Calculated properties

- amorphous InZnO_x (In/Zn = 1/2), O atom (bonded to 1 In and 3 Zn; 3.93 Å from the defect) at an O vacancy holding two H (charge +2; as one H on metal and a hydroxyl; the missing O was bonded to 1 In and 3 Zn; nearest metals Zn at 1.9 Å, Zn at 2.0 Å, In at 2.2 Å, Zn at 2.2 Å and Zn at 2.8 Å): r2SCAN (remark: not checked against measurements; a learned potential made the glass; without the cell's charged background, about 0.2 eV higher per unit of positive charge; with the core hole its sign may differ) ΔE$_B$(O 1s, initial state) with respect to the pristine-film O average 0.00 eV, defect-induced initial-state shift in the O 1s binding energy of the same atom 0.11 eV
- amorphous Ga-Zn oxide (Ga:Zn = 2:1), O atom (bonded to 1 Ga and 2 Zn; 2.39 Å from the defect) at an O vacancy holding one H (charge -1; as H on metal; the missing O was bonded to 2 Ga and 2 Zn; nearest metals Ga at 1.6 Å, Ga at 2.1 Å, Zn at 2.4 Å, Zn at 3.3 Å and Zn at 3.4 Å): LAK on r2SCAN geometries (remark: such values missed their lab check; a learned potential made the glass; metals trap two of the electrons; includes a lasting rearrangement of the glass) ¹⁷O NMR quadrupolar coupling parameter C_Q 5.73 MHz
- pristine Cu(100), reacted HBr (split into Br (on Cu) and H (on Cu)), surface concentration Γ = 0.99 nm⁻²: r2SCAN on r2SCAN+rVV10 geometries (remark: other products may be lower) work function with the adsorbate present 4.61 eV
- amorphous multicomponent oxide with In, Ga and Zn cations in a mole ratio of 1:4:1, Ga atom (bonded to 4 O; 2.99 Å from the defect) at an O vacancy holding one H (charge +1; as H on metal; the missing O was bonded to 2 Ga and 1 Zn; nearest metals Zn at 1.6 Å, Ga at 1.7 Å, Ga at 3.1 Å, Ga at 3.1 Å and Ga at 3.3 Å): HSE06 on r2SCAN geometries (remark: such values missed their lab check; a learned potential made the glass) C_Q (e²qQ/h) of ⁷¹Ga 11.8 MHz